Computed values

| compound | space group | theory | remark | ε(0) |
|---|---|---|---|---|
| hexagonal Na₂Be₂PAs | P6̄m2, #187 | N12 | - | 12 |
| SrZn2TeO6 | R-3 | GGA-PBEsol | - | 12 |
| tetragonal BeAg₂I₄ | I4̄2m, #121 | GGA-PBEsol | - | 6 |
| monoclinic CdIn₂Se₂Te₂ | C2, #5 | GGA-PBEsol | doubtful | 13 |